DFT results

1. bare Al(111), surface Al atom (bonded to 7 Al, and to Si of the adsorbate; 0.3 Å above the adsorbate-free surface's top heavy atom) beside the adsorbed product of the step SiHMe3 → SiMe3* + H*, coverage 0.91 per nm²: r2SCAN on r2SCAN+rVV10 geometries (remark: the product may have lower forms) Q_Bader of Al (ground state) 0.82 e, Al Bader charge (core-hole state, incl. hole charge) -0.78 e
2. clean α-Al₂O₃(0001), surface Al atom (bonded to 3 O, and to F of the adsorbate; 0.2 Å above the adsorbate-free surface's top heavy atom) beside intact adsorbed CH2F2, at a coverage of 0.73/nm²: r2SCAN on r2SCAN+rVV10 geometries Q_Bader of Al (ground state) 2.48 e, Al Bader charge (core-hole state, incl. hole charge) 2.98 e